wurtzite ZnO in P63mc, Na on Zn's site, in its lowest form at each charge by HSE (remark: not checked against measurements) → relaxation volume in charge state -1 with the Fermi level at the valence band maximum 4.9 Å3, ΔV<sub>rel</sub> (q = -1, E<sub>F</sub> = E<sub>C</sub>) 2.3 Å3, change in formation energy per unit tensile biaxial strain in the (001) plane for charge state -1 with the Fermi level at the valence band maximum -45 meV/%, dE^f/dε under [100] uniaxial tension, charge state -1, E<sub>F</sub> = E<sub>V</sub> -13 meV/%